Calculated properties

At the HSE06 level, an N(Si)2 dangling-bond defect near the interfaces of Si3N4 with the polar faces of GaN (3.4 Å inside the a-Si3N4 layer, measured from interface 2 with the N-face (000-1) of GaN) (remark: one site in one model; shallow levels aren't counted; the defect moves or rebonds away from this site) shows a stable charge with the Fermi level at the VBM of GaN of 1 e and a stable charge with the Fermi level at the CBM of GaN of -1 e. According to HSE06, an O vacancy near the interface of SiO2 on polar GaN surfaces (interface 1, GaN (0001) (Ga face)/amorphous SiO2, d = 5.8 Å into the SiO2, site bonded to 2 Si atoms) (remark: one site in one model; shallow levels aren't counted) has a stable charge with the Fermi level at the VBM of GaN of 2 e and a stable charge with the Fermi level at the CBM of GaN of 0.00 e. According to TASK, an N vacancy near the interface of pseudomorphic Al0.25Ga0.75N on GaN(0001) (d = 3.6 Å from interface 2 into GaN, (000-1) N-face of GaN abutting Al0.25Ga0.75N, NN: 4 Ga) (remark: one site in one model; shallow levels aren't counted) has a stable charge with the Fermi level at the VBM of GaN of 1 e and a stable charge with the Fermi level at the CBM of GaN of -1 e. At the TASK level, V_O near the Al2O3/GaN(0001) interface (interface 2, GaN (000-1) (N face)/amorphous Al2O3, d = 4.7 Å into the Al2O3, site bonded to 3 Al atoms) (remark: one site in one model; shallow levels aren't counted; includes a wider rearrangement of the stack; a lower structure may be missing) shows a stable charge with the Fermi level at the VBM of GaN of 2 e and a stable charge with the Fermi level at the CBM of GaN of 0.00 e.